First-principles data

Al$_{2}$Pt$_{3}$Mo (P4/mmm) was studied in PET-OMat-S (machine-learned potential), where its average volume per atom equals 14.9 Å³ per atom.
Ge$_{3}$Si$_{5}$ (P$\bar{4}$m2) (under biaxial strain of +2.4% in the (110) plane) was studied in HSE12s, where its calculated minimum vertical band gap equals 1.106 eV.
Within GFN1-xTB (tight binding), WSSe (Cm) (remark: doubtful: it relaxed to a cell whose proportions differ from the given one's by over 8%) is found to have a highest zone-center phonon frequency of the computed cell of 423.9 cm-1.
Within WC, In$_{3}$Cu$_{2}$ (P$\bar{3}$m1) is found to have a N(E) within ~0.2 eV of E$_{F}$ of 0.388 states/eV per atom.
Within MACE-MPA-0 (machine-learned potential), Ga$_{4}$B$_{2}$PSb$_{5}$ (P3m1) is found to have a ΔE$_{f}$ of 0.09 eV per atom.
Within PBEsol, chalcopyrite MgSiP2 (I-42d) (+3% uniaxial strain along [100]) is found to have a strain energy per atom of 4.056 meV per atom and a uniaxial stress σ (positive in tension) of 2.163 GPa.
Within HSE06, LiCsGeF$_{6}$ (P312) is found to have a lowest ω$_{opt}$(Γ) (< 0 if imaginary) of 47.58 cm-1.
Within AM05, ZnCuMgSr (R3m) is found to have a N(E) within ~0.2 eV of E$_{F}$ of 0.522 states/eV per atom and a mean Fermi speed of 6.270 10⁵ m/s.